Task: estimate the MACE-MPA-0 (machine-learned potential) result for SnSi6C7 (R3m) (-2% biaxial strain in the (11-20) plane).
Answer: volume 11.0 Å³ per atom

Q: What does PBE give for a sheet of VTe2?
A: The net moment is 0.42 μB per atom.

Task: estimate the HSE06 result for Cu2O (Pn-3m).
Answer: calculated smallest direct gap 2.095 eV
In experiments on it, the band gap is 2.17 eV (cubic, 298 K).

Task: estimate the GW (G0W0@PBE) result for GaScN2 (No. 156) (keeping the GaAlN2 lattice).
Answer: calculated band gap 4.11 eV